{"formula": "outward nitrogen transport at the (101̄0)-oriented ruthenium surface", "case": "1.4 × 10¹⁴ N atoms/cm², migration from the most favorable site 2.15–4.3 Å deep to the most favorable one no deeper than 2.15 Å", "xc": "rev-vdW-DF2", "overall energy barrier without zero-point correction [eV]": 1.28, "zero-point energy correction to the barrier [eV]": 0, "pre-exp. factor (300 °C) [s⁻¹]": 5.9e+12}